crystal	case	theory	remark	result
amorphous SiO2 bearing 4.1 OH groups per square nanometer	C atom (bonded to 3 H and O; one of 4 alike) of intact adsorbed Ti(OMe)4, adsorbate coverage of 0.69 per nm²	r2SCAN ΔSCF on r2SCAN+rVV10 geometries	its lab check passed, but had no case like this; one small patch, and a learned potential made the glass; the surface is metastable, as it has a lower form	C 1s core-level binding energy (CLBE, from the surface's pre-adsorption vacuum level, aligned to one measured peak) 292.11 eV
Ru(0001), with a quarter layer of O in hcp hollows (2×2)	C atom (bonded to H, 2 C and Ru, and to Ru of the surface) of intact adsorbed (benzene)(1,3-cyclohexadiene)ruthenium, coverage 0.99 per nm²	r2SCAN ΔSCF on r2SCAN+rVV10 geometries	its lab check passed, but had no case like this	binding energy Eb of the carbon 1s level with respect to the Fermi energy after calibration to one experimental line 284.32 eV
pristine TiN (100) facet	C atom (bonded to 3 H and C; one of 2 alike) of intact adsorbed tricarbonyl(2,3-dimethylbutadiene)ruthenium, adsorbate coverage of 0.86 per nm²	r2SCAN ΔSCF on r2SCAN+rVV10 geometries	its lab check passed, but had no case like this; the hole is probably overscreened in this small cell; a charge-transfer final state, so the main line may lie higher	binding energy Eb of the carbon 1s level with respect to the Fermi energy after calibration to one experimental line 285.93 eV
bare Ir(111) slab	C atom (bonded to 3 H and N; one of 8 alike) of intact adsorbed Sn(NMe2)4, adsorbate coverage of 0.98 per nm²	RPBE ΔSCF on r2SCAN+rVV10 geometries	its lab check passed, but had no case like this; partly dissociated, with a bond stretched by over 18%; at best metastable, as a reacted form is lower; a charge-transfer final state, so the main line may lie higher	binding energy Eb of the carbon 1s level with respect to the Fermi energy after calibration to one experimental line 285.05 eV
β-Si3N4(0001) with 6.0 NH2 and 6.0 NH per nm²	C atom (bonded to 3 H and C; one of 2 alike) of intact adsorbed ZnEt2, coverage 0.67 per nm²	PBEsol ΔSCF on r2SCAN+rVV10 geometries	its lab check passed, but had no case like this	C 1s core-level binding energy (CLBE, from the surface's pre-adsorption vacuum level, aligned to one measured peak) 288.61 eV
bare Mo(110) slab	C atom (in C4H12N2Sn; bonded to 3 H and N; one of 4 alike) of reacted Sn(NMe2)4 (split into C4H12N2Sn (on Mo) and 2 × C2H6N (on Mo)), adsorbate coverage of 0.89 per nm²	PBEsol ΔSCF on r2SCAN+rVV10 geometries	its lab check passed, but had no case like this; other products may be lower; the hole is probably overscreened in this small cell; a charge-transfer final state, so the main line may lie higher	binding energy Eb of the carbon 1s level with respect to the Fermi energy after calibration to one experimental line 286.07 eV
amorphous HfO2 with 6.7 OH per nm²	C atom (in C2F3O2; bonded to 3 F and C) of reacted CF3COOH (split into C2F3O2 (on Hf) and H (on O)), coverage 0.84 per nm²	r2SCAN ΔSCF on r2SCAN+rVV10 geometries	its lab check passed, but had no case like this; one small patch, and a learned potential made the glass; other products may be lower	C 1s core-level binding energy (CLBE, from the surface's pre-adsorption vacuum level, aligned to one measured peak) 297.33 eV
amorphous InGaZnO4 bearing 6.9 OH groups per square nanometer	C atom (bonded to 3 H and C; one of 4 alike) of intact adsorbed Si(OEt)4, adsorbate coverage of 0.86 per nm²	r2SCAN ΔSCF on r2SCAN+rVV10 geometries	its lab check passed, but had no case like this; one small patch, and a learned potential made the glass; the surface is metastable, as it has a lower form; partly dissociated, with a bond stretched by over 18%; a bond of the surface opens	C 1s core-level binding energy (CLBE, from the surface's pre-adsorption vacuum level, aligned to one measured peak) 289.44 eV
Si(100)(2×1) with 0.5 ML OH and 0.5 ML H paired on each dimer, with OH confined to one side of the row	C atom (bonded to 3 H and Ga; one of 3 alike) of intact adsorbed GaMe3, adsorbate coverage of 0.85 per nm²	PBEsol ΔSCF on r2SCAN+rVV10 geometries	its lab check passed, but had no case like this	C 1s core-level binding energy (CLBE, from the surface's pre-adsorption vacuum level, aligned to one measured peak) 287.66 eV
amorphous Al2O3 bearing 7.2 OH groups per square nanometer	C atom (bonded to H and 2 C; one of 3 alike) of intact adsorbed pyridine, adsorbate coverage of 0.90 per nm²	r2SCAN ΔSCF on r2SCAN+rVV10 geometries	one small patch, and a learned potential made the glass; the surface is metastable, as it has a lower form	C 1s core-level binding energy (CLBE, from the surface's pre-adsorption vacuum level, aligned to one measured peak) 291.02 eV
hydroxylated monoclinic ZrO2 (-111) facet with 4.5 μ-OH groups per nm²	C atom (in C9H17N2O3Zr; bonded to 3 H and N; one of 4 alike) of the adsorbed product of the step O-Zr(C5H5)(NMe2)2* + O3 → O-Zr(NMe2)2(C5H5O3)* (earlier: ZrCp(NMe2)3 binds at O-H and loses NMe2 as HNMe2), adsorbate coverage of 0.75 per nm²	HSE06 ΔSCF on r2SCAN+rVV10 geometries	its lab check passed, but had no case like this; the product may have lower forms	C 1s core-level binding energy (CLBE, from the surface's pre-adsorption vacuum level, aligned to one measured peak) 290.01 eV
bare W(110) slab	C atom (in C8H23HfN4; bonded to 3 H and N; one of 7 alike) of reacted Hf(NMe2)4 (split into C8H23HfN4 (on W) and H (on W)), adsorbate coverage of 0.88 per nm²	RPBE ΔSCF on r2SCAN+rVV10 geometries	its lab check passed, but had no case like this; other products may be lower	binding energy Eb of the carbon 1s level with respect to the Fermi energy after calibration to one experimental line 285.53 eV